Compound, System, Theory, Remark, Quadrupole coupling C_Q of ¹⁷O [MHz]
"InGaZnO4 (amorphous, quench rate = 3 K/ps)", "O atom (bonded to 2 In and 2 Zn at 2.00 to 2.15 Å), defect-free, quenched sample 5", LAK on r²SCAN geometries, such values missed their lab check; a learned potential made the glass, -4.14